Simulation summary

formula, symmetry, case, functional, result
Ni2CuC2, "P-3m1, no. 164", -, r²SCAN, cell volume per atom 10.3 Å3/atom
HfTaMoSe6, "P3, no. 143", -, r2SCAN+rVV10, D_calc 7.46 g/cm³; energy relative to competing phases 82 meV per atom; cohesion energy 5.14 eV/atom; N(E_F) 0.27 per eV per atom
K5AgS2(103) slab, "I4/mcm, no. 140", -, r²SCAN, γ_surf 0.21 J/m²
GeSb2Se5, "C2/m, no. 12", -, r2SCAN+rVV10, cell volume per atom 28.6 Å3/atom
Li8Mn3Ge4O15, "Cm, no. 8", -, r2SCAN+U, calculated VBM–CBM gap 1.34 eV
BiGaO2(CO3), "P21/c, no. 14", -, r2SCAN+rVV10, D_calc 6.10 g/cm³; energy relative to competing phases 50 meV per atom; cohesion energy 5.08 eV/atom
Co6Pd3C, P63/mmc, "double counting: fixed, bands: r2scan, kelvin: 600", r2SCAN+DMFT at 600 K with a fixed double counting, magnetic-ion contribution to the states at the poorer edge of the DMFT gap (0 if there is no gap or a wide band sets it) 0.00 %; average long-lived magnetic moment of the Co atoms from DMFT 0.99 μB
YMn2Co, "Pnma, no. 62", -, r²SCAN, formation energy from the elements -0.05 eV/atom
Ga2CrO5, "P2/m, no. 10", -, r2SCAN+U, D_calc 5.31 g/cm³; energy relative to competing phases 33 meV per atom; N(E_F) 0.13 per eV per atom
YAl3O6, "C2/c, no. 15", -, r²SCAN, formation energy from the elements -3.45 eV/atom
CS2, P42/nmc, -, vdW-DF-cx, net magnetization 0.00 μB/atom
Ni4FeGeO8, R3m, -, r2SCAN+U, D_calc 5.76 g/cm³; energy relative to competing phases 50 meV per atom; N(E_F) 0.24 per eV per atom